DFT results

formula & symmetry & theory & result \\
\hline
MnAg₄Au₃ & C2/m, #12 & DFT (r2SCAN) & PDOS(EF) of manganese 3d orbitals per eV per atom of Mn 0.48; PDOS(EF) of silver 4d orbitals per eV per atom of Ag 0.043; PDOS(EF) of gold 5d orbitals per eV per atom of Au 0.090 \\
W₃Al & Cmcm, #63 & DFT (r2SCAN) & ε2 at 0.5 eV excluding the intraband (Drude) term 57; ε2 at 0.75 eV excluding the intraband (Drude) term 43; ε2 at 1 eV excluding the intraband (Drude) term 36; ε2 at 1.25 eV excluding the intraband (Drude) term 31; ε2 at 1.5 eV excluding the intraband (Drude) term 33; ε2 at 2 eV excluding the intraband (Drude) term 30 \\
BaYb₂Sb₂ & P-3m1, #164 & r²SCAN+rVV10 & CIELAB lightness L* 62; CIELAB a* -3; CIELAB b* -3; chroma in the CIE L*a*b* colour space 4 \\
MgCoAl₃ & Pnma, #62 & DFT (r2SCAN) & 450 nm reflectance 60 %; 550 nm reflectance 57 %; 633 nm reflectance 58 %; 650 nm reflectance 58 % \\
Sr₄CoHfO₈ & Cmmm, #65 & r²SCAN+U & effective mass of electrons along the crystallographic b axis 31 mₑ; electron effective mass along c 48 mₑ \\
Tl₂GeOS₂ & P-1, #2 & r²SCAN+rVV10 shifted to the HSE06 gap & index of refraction at 19° to the a-axis for a wavelength of 589 nm 2.61; n (λ = 589 nm, E at 7° to c) 2.68; principal refractive index at 589 nm (14° from b) 2.76 \\
ordered Cs₀.₅K₀.₅EuI₃ & Amm2, #38 & r²SCAN+rVV10 & formation energy -1.78 eV atom⁻¹ \\
TlCuPuS₃ & Cmcm, #63 & DFT (r2SCAN) & mean atomic volume 23.9 A^3/atom \\
SrCu₇F₁₂ & Immm, #71 & r²SCAN+U & formation energy -1.93 eV atom⁻¹ \\
C18H34CoN4O14 & P-1 & r²SCAN+rVV10 & saturation magnetisation μ_0M_s 0.057 T \\
C₁₄H₁₃Ag₂NO₅P₂ & P-1, #2 & r²SCAN+rVV10 & B/G 3.13; longitudinal wave speed cL 2.91 km s⁻¹; transverse wave speed cT 1.38 km s⁻¹; Debye-averaged speed of sound 1.55 km s⁻¹; Debye temperature (ΘD) 209 K; minimum lattice thermal conductivity κ_min 0.65 W/(m K) \\
Y₂Fe₃Si₅ & P4/mnc, #128 & DFT (r2SCAN) & elastic tensor component C11 309 GPa; elastic tensor component C12 58.3 GPa; elastic tensor component C13 77.9 GPa; elastic tensor component C33 221 GPa; elastic tensor component C44 113 GPa; elastic tensor component C66 109 GPa \\